Simulation summary

monoclinic ordered Sn0.1Ge0.1Si0.8 [#8] was studied in SCAN (remark: doubtful: it includes the strain energy of another functional's geometry), where its energy of mixing from GeSi4 and SnSi4 in the C2/m structure equals 5.703 meV/atom.